Computed values

## orthorhombic Al4GaSb3Se3 (Pmm2)
MS0 results
remark: doubtful: it includes the strain energy of another functional's geometry
mixing enthalpy with respect to Pmm2 Al5Sb3Se3 and Pmm2 Ga5Sb3Se3: -24.53 meV per atom